Simulation summary

r²SCAN gives the Pd 3d core level of B19 TiPd (Pmma) (reference: palladium, in space group 225) a core-level binding energy referenced to the Fermi level of 336.74 eV, a XPS chemical shift of 1.66 eV, an initial-state CLS of 1.19 eV and a final-state contribution to the CLS of 0.47 eV.
r²SCAN predicts that the Sb 3d core level of MoSb2Se (P21/c) (reference: antimony, in space group 166) has a core-level binding energy referenced to the Fermi level of 528.14 eV, a XPS chemical shift of -0.06 eV, an initial-state CLS of -0.16 eV and a final-state contribution to the CLS of 0.10 eV.
r²SCAN gives the XPS Si 2p signal of Sr$_5$Si$_3$ (I4/mcm) (reference: silicon, in space group 227) a core-level binding energy referenced to the Fermi level of 97.62 eV, a XPS chemical shift of -1.17 eV, an initial-state CLS of -0.68 eV and a final-state contribution to the CLS of -0.48 eV.
r²SCAN gives the XPS Zn 2p signal of La$_3$Pt$_4$Zn$_4$ (Immm) (reference: zinc, in space group 194) a core-level binding energy referenced to the Fermi level of 1021.26 eV, a XPS chemical shift of -0.54 eV, an initial-state CLS of -0.60 eV and a final-state contribution to the CLS of 0.06 eV.
HSE06 predicts that the Al 2p3/2 core level of D022 TaAl3 (I4/mmm) has a core-level binding energy referenced to the Fermi level of 72.75 eV.
r²SCAN gives the XPS Pd 3d signal of Pd$_2$In (Pnma) (reference: palladium, in space group 225) a core-level binding energy referenced to the Fermi level of 335.90 eV, a XPS chemical shift of 0.82 eV, an initial-state CLS of 0.16 eV and a final-state contribution to the CLS of 0.65 eV.
r²SCAN predicts that the XPS Sn 3d signal of HgSn$_2$Bi$_2$ (I4/mmm) (reference: white tin, in space group 141) has a core-level binding energy referenced to the Fermi level of 485.19 eV, a XPS chemical shift of 0.29 eV, an initial-state CLS of 0.24 eV and a final-state contribution to the CLS of 0.05 eV.
r²SCAN+U gives the XPS O 1s signal of LaNiO$_3$ (R$\bar{3}$c) a core-level binding energy referenced to the Fermi level of 527.83 eV.
HSE06 gives the XPS Cu 2p3/2 signal of theta-CuAl$_2$ (I4/mcm) a core-level binding energy referenced to the Fermi level of 931.67 eV.
r²SCAN predicts that the XPS Ni 2p signal of NiGe (C2/m) (reference: NiAl, in space group 221) has a core-level binding energy referenced to the Fermi level of 852.87 eV, a XPS chemical shift of 0.07 eV, an initial-state CLS of 0.14 eV and a final-state contribution to the CLS of -0.07 eV.
r²SCAN predicts that the Nb 3d core level of Nb3V3Rh2 (R32) (reference: niobium, in space group 229) has a core-level binding energy referenced to the Fermi level of 202.85 eV, a XPS chemical shift of 0.55 eV, an initial-state CLS of 0.47 eV and a final-state contribution to the CLS of 0.08 eV.
r²SCAN predicts that the XPS Fe 2p signal of FeNiP (P$\bar{6}$2m) (reference: LaFePO, in space group 129) has a core-level binding energy referenced to the Fermi level of 707.14 eV, a XPS chemical shift of 0.34 eV, an initial-state CLS of 0.72 eV and a final-state contribution to the CLS of -0.38 eV.
r²SCAN predicts that the XPS N 1s signal of ordered Zr$_{0.25}$Ti$_{0.75}$N (Pm$\bar{3}$m) (reference: TiN, in space group 225) has a core-level binding energy referenced to the Fermi level of 397.11 eV, a XPS chemical shift of -0.06 eV, an initial-state CLS of -0.04 eV and a final-state contribution to the CLS of -0.02 eV.
r²SCAN predicts that the XPS Ge 3d signal of ordered TiGe$_{0.75}$Si$_{0.25}$ (P2$_1$/m) (reference: germanium, in space group 227) has a core-level binding energy referenced to the Fermi level of 28.77 eV, a XPS chemical shift of -0.59 eV, an initial-state CLS of -0.34 eV and a final-state contribution to the CLS of -0.25 eV.
r²SCAN predicts that the XPS Zr 3d signal of Zr$_3$As$_2$ (Pnma) (reference: zirconium, in space group 194) has a core-level binding energy referenced to the Fermi level of 179.17 eV, a XPS chemical shift of 0.37 eV, an initial-state CLS of 0.37 eV and a final-state contribution to the CLS of 0.00 eV.
HSE06 predicts that the Si 2p3/2 core level of MnP-type IrSi (Pnma) has a core-level binding energy referenced to the Fermi level of 99.44 eV.